DFT results

## K3LuBr6 (R3)
SevenNet-l3i5 (machine-learned potential) results
bulk modulus: 13 GPa

## Zr2CO (R3m)
PBEsol results
bulk modulus: 211 GPa

## Ti2PtPdIn2 (P-6m2)
PBEsol results
bulk modulus: 150 GPa

## NbV2C (Cmcm)
HSE06 results
bulk modulus: 272 GPa

## ordered Cd0.5Zn0.5PbBi2 (I-4)
PBEsol results
bulk modulus: 36 GPa

## ZrSn2S5Se (P3m1)
HSE06+D3(BJ) results
bulk modulus: 43 GPa

## Pd3Hf (Pm-3m)
r²SCAN results
bulk modulus: 200 GPa

## Ga2Al2PN3 (R3m)
PET-MAD-S 1.6 (machine-learned potential) results
bulk modulus: 160 GPa

## Sc3AlPb (Pm-3m)
PET-OMAD-S (machine-learned potential) results
bulk modulus: 51 GPa

## AgCuAl6 (Fm-3m)
EAM (force field) results
bulk modulus: 106 GPa

## FeIr3Rh (Cm)
PET-OMat-S (machine-learned potential) results
remark: not the ground state
bulk modulus: 215 GPa

## Ti6InSn (P-6m2)
PBEsol results
bulk modulus: 122 GPa

## Hf2Ti2CN (Cmmm)
PBEsol results
bulk modulus: 200 GPa

## Te2As2Se (R-3m)
rev-vdW-DF2 results
bulk modulus: 38 GPa

## W3NbRh2 (Fmm2)
PET-MAD-S 1.6 (machine-learned potential) results
bulk modulus: 258 GPa

## CrZnAl2 (I-4m2)
HISS results
remark: doubtful: a missing or small moment may come from starting with too little spin, or none
bulk modulus: 141 GPa

## RuRh2In2Ga (I4/mmm)
PBEsol results
bulk modulus: 189 GPa

## Rb4HgP2 (R-3m)
HSE06 results
bulk modulus: 15 GPa

## VIrGa (P-62m)
MACE-MPA-0 (machine-learned potential) results
bulk modulus: 190 GPa

## Rb4HI2Cl (Cmmm)
PBEsol results
bulk modulus: 11 GPa

## ordered In0.5Ga0.5AlBSb3 (Cm)
PET-OMat-S (machine-learned potential) results
bulk modulus: 52 GPa

## La2OSe2 (Ibam)
MACE-MPA-0 (machine-learned potential) results
bulk modulus: 73 GPa

## YCuAl2 (Cmcm)
PBEsol results
bulk modulus: 92 GPa

## Ca3PCl3 perovskite
r²SCAN results
bulk modulus: 44 GPa

## CaHgBr2 (R-3m)
PET-MAD-S 1.6 (machine-learned potential) results
bulk modulus: 7 GPa

## MgHfIrZn (F-43m)
SevenNet-0 (machine-learned potential) results
bulk modulus: 126 GPa

## InGa5PBi5 (P3m1)
PBEsol results
bulk modulus: 44 GPa

## In4NAs2Bi (I-4)
SevenNet-l3i5 (machine-learned potential) results
bulk modulus: 41 GPa

## ordered EuS0.25Se0.5Te0.25 (Cmmm)
SevenNet-0 (machine-learned potential) results
bulk modulus: 39 GPa

## MgLaY (I4mm)
PBEsol results
bulk modulus: 37 GPa

## ordered Si0.75Ge0.25S (Cm)
rVV10 results
bulk modulus: 32 GPa

## Ca2HfZrP4 (P2/m)
r²SCAN results
bulk modulus: 87 GPa